1. zincblende AlN with 33.3% Nd cation substitution, stress-free, one quasi-random Al32Nd16N48 cell: r2SCAN meta-GGA (remark: not checked against measurements) total energy relative to the wurtzite structure 63.6 meV per formula unit
2. zincblende AlN with 41.7% Gd cation substitution, stress-free, one quasi-random Al28Gd20N48 cell: DFT-LDA (remark: not checked against measurements) total energy relative to the wurtzite structure 81.3 meV per formula unit
3. zinc blende GaN with Mg on 16.7% of the cation sites and Zr on 16.7% of the cation sites, stress-free, one quasi-random Ga32Mg8Zr8N48 cell: HSE06 on r2SCAN+rVV10 geometries (remark: not checked against measurements; sensitive to the k-mesh or electronic state) total energy relative to the wurtzite structure 35.8 meV per formula unit
4. Ga-doped layered hexagonal Al0.83Sc0.17N (50% of cation sites, layers held flat), stress-free, one quasi-random Ga24Al16Sc8N48 cell: DFT (PBEsol) (remark: not checked against measurements) total energy relative to the wurtzite structure 255.6 meV per formula unit
5. zincblende GaN with 4.17% B cation substitution, stress-free, one quasi-random Ga46B2N48 cell: DFT-LDA (remark: not checked against measurements) total energy relative to the wurtzite structure 8.0 meV per formula unit
6. B-doped layered hexagonal GaN (12.5% of cation sites, layers held flat), stress-free, one quasi-random Ga42B6N48 cell: HSE06 on r2SCAN+rVV10 geometries (remark: not checked against measurements) total energy relative to the wurtzite structure 405.0 meV per formula unit
7. AlN with dual cation substitution by Mg (12.5%) and Mo (4.17%) in the layered-hexagonal (h-BN-type) phase, layers held planar, stress-free, one quasi-random Al40Mg6Mo2N48 cell: DFT-LDA (remark: not checked against measurements) total energy relative to the wurtzite structure 92.1 meV per formula unit
8. rock salt GaN with Mg on 12.5% of the cation sites and Hf on 12.5% of the cation sites, stress-free, one quasi-random Ga36Mg6Hf6N48 cell: DFT (PBEsol) (remark: the same calculation in r2SCAN+rVV10 missed its lab check) total energy relative to the wurtzite structure 468.4 meV per formula unit
9. zincblende Al0.67Sc0.33N with 16.7% Lu cation substitution, stress-free, one quasi-random Al24Sc16Lu8N48 cell: r2SCAN meta-GGA (remark: not checked against measurements) total energy relative to the wurtzite structure 150.1 meV per formula unit
10. rock salt Al0.75Sc0.25N with Ga on 25% of the cation sites, stress-free, one quasi-random Al24Sc12Ga12N48 cell: DFT-LDA (remark: the same calculation in r2SCAN+rVV10 missed its lab check) total energy relative to the wurtzite structure 198.8 meV per formula unit
11. zincblende GaN with 50% Gd cation substitution, stress-free, one quasi-random Ga24Gd24N48 cell: HSE06 on r2SCAN+rVV10 geometries (remark: not checked against measurements) total energy relative to the wurtzite structure 131.1 meV per formula unit
12. rock salt ZnO with Na on 4.17% of the cation sites and Sc on 4.17% of the cation sites, stress-free, one quasi-random Zn44Na2Sc2O48 cell: HSE06 on r2SCAN+rVV10 geometries (remark: the same calculation in r2SCAN+rVV10 missed its lab check) total energy relative to the wurtzite structure 204.0 meV per formula unit
13. layered hexagonal (held flat) AlN with Zn on 8.33% of the cation sites and Ta on 4.17% of the cation sites, stress-free, one quasi-random Al42Zn4Ta2N48 cell: r2SCAN meta-GGA (remark: not checked against measurements) total energy relative to the wurtzite structure 219.7 meV per formula unit
14. NaCl-type Al0.67Sc0.33N with zinc substituting for 6.25% of the cations and charge-balancing vacancies at 2.08% of the nitrogen positions, stress-free, one quasi-random Al29Sc16Zn3N47 cell: DFT (PBEsol) (remark: the same calculation in r2SCAN+rVV10 missed its lab check) total energy relative to the wurtzite structure 31.9 meV per formula unit
15. Ti-substituted Zn0.67Mg0.33O in the zinc blende structure, 2.08% of cation sites, charge-balanced by empty cation sites (2.08% of cation sites), stress-free, one quasi-random Zn30Mg16TiO48 cell: r2SCAN+rVV10 (remark: not checked against measurements) total energy relative to the wurtzite structure 33.3 meV per formula unit
16. rs-AlN with 16.7 cation% Mg and 16.7 cation% Ti, stress-free, one quasi-random Al32Mg8Ti8N48 cell: DFT (PBEsol) (remark: the same calculation in r2SCAN+rVV10 missed its lab check) total energy relative to the wurtzite structure 24.6 meV per formula unit